First-principles data

An O atom (neighbours Ga at 1.74 Å (which has 3 O), Zn at 1.95 Å (4 O), Zn at 2.00 Å (4 O); 3.03 Å from the defect) at an O vacancy (charge +2; the missing O was bonded to 1 In, 1 Ga and 1 Zn; nearest metals Zn at 2.2 Å, Ga at 2.5 Å, In at 2.7 Å, Ga at 3.2 Å and In at 3.4 Å) in amorphous InGaZnO4 (cooled at 3 K/ps) (1 eV broadening, energy scale calibrated to ZnO's measured peak) was studied in r²SCAN with a full core hole (remark: such values missed their lab check; a learned potential made the glass), where its O K-edge absorption onset at a cross section of 0.25 Mb equals 531.15 eV, its center of gravity of the O K-edge absorption from 528 to 548 eV equals 538.70 eV, its 1st peak energy in O K-XANES (of 4 peaks) equals 533.0 eV, its O K-edge NEXAFS peak energy (2nd peak out of 4) equals 534.9 eV, its O K-edge XAS peak energy E_peak (3rd of 4) equals 537.1 eV and its O K-edge XANES peak energy (peak 4 of 4) equals 543.2 eV.